First-principles data

## GaLiMn2 in #216
r²SCAN results
volume: 14.0 Å³/atom